Calculated properties

Nb$_{24}$LiO$_{24}$ (space group Pm$\bar{3}$m) (spin polarisation off) was studied in DFT-r2SCAN, where its density equals 7.20 g/cm³, its cohesive energy equals 6.76 eV/atom and its states at Fermi level equals 0.377 per eV per atom. Cr$_{2}$GeB (space group P6$_{3}$/mmc) was studied in DFT-r2SCAN, where its density equals 6.70 g/cm³, its energy above competing phases equals 248 meV/atom, its cohesive energy equals 4.23 eV/atom and its states at Fermi level equals 0.49 per eV per atom. Within r2SCAN+U, Cu$_{4}$Lu$_{4}$O$_{9}$ (space group P2$_{1}$/m) is found to have a density of 7.78 g/cm³ and an energy above competing phases of 50 meV/atom. Within r2SCAN+U, CrPtZnO$_{3}$ (space group Cm) is found to have a density of 8.80 g/cm³, an energy above competing phases of 109 meV/atom and a states at Fermi level of 0.35 per eV per atom. Within r2SCAN+rVV10, Sn$_{2}$VO$_{6}$B (space group P1) is found to have a density of 4.93 g/cm³, an energy above competing phases of 317 meV/atom and a cohesive energy of 5.43 eV/atom. Y2Ge3N6 (space group Fdd2) was studied in DFT-r2SCAN, where its density equals 5.24 g/cm³ and its cohesive energy equals 5.21 eV/atom. Within DFT-r2SCAN, IrMgNaH$_{6}$ (space group P4/nmm) is found to have a density of 4.99 g/cm³, an energy above competing phases of -53 meV/atom and a cohesive energy of 3.14 eV/atom. Within DFT-r2SCAN, FeCoAu2 (space group P4/nmm) is found to have a density of 14.57 g/cm³, an energy above competing phases of 18 meV/atom, a cohesive energy of 4.15 eV/atom and a states at Fermi level of 0.31 per eV per atom. Within DFT-r2SCAN, Ca5Cu4S7 (space group P-3m1) is found to have a density of 3.62 g/cm³, an energy above competing phases of 28 meV/atom and a cohesive energy of 4.51 eV/atom. Within DFT-r2SCAN, Cu3ZnO4 (space group Pm) is found to have a density of 6.51 g/cm³, an energy above competing phases of 72 meV/atom and a cohesive energy of 3.98 eV/atom. MoV$_{2}$S$_{6}$ (space group P6$_{3}$/mcm) was studied in r2SCAN+rVV10, where its density equals 4.13 g/cm³, its energy above competing phases equals 52 meV/atom, its cohesive energy equals 4.80 eV/atom and its states at Fermi level equals 0.52 per eV per atom. CoBiGeO$_{5}$ (space group Pbam) was studied in r2SCAN+U+rVV10, where its density equals 6.92 g/cm³, its energy above competing phases equals 174 meV/atom and its states at Fermi level equals 0.10 per eV per atom. Within DFT-r2SCAN, MoN$_{12}$ (space group R$\bar{3}$) is found to have a density of 1.89 g/cm³ and a cohesive energy of 4.89 eV/atom. Within r2SCAN+U, Ti$_{2}$Pd$_{3}$Mg$_{2}$O$_{12}$ (space group C2/m) is found to have a density of 4.82 g/cm³ and an energy above competing phases of 77 meV/atom. MnLi$_{6}$O$_{4}$ (space group P$\bar{4}$2m) was studied in r2SCAN+U, where its density equals 2.62 g/cm³. FeMnBiSr$_{3}$Sb$_{2}$O$_{12}$ (space group Cc) was studied in DFT-r2SCAN, where its density equals 6.51 g/cm³, its energy above competing phases equals 45 meV/atom and its cohesive energy equals 4.90 eV/atom.